* monoclinic CdMgO3Zn [#11], neutral F interstitial defect (F_i), 24-atom simulation cell: GGA-PBEsol (remark: doubtful: the cell, or its vacuum, may be too small for this result) net μ_spin per cell 0.500 μB, highest spin moment of any atom 0.206 μB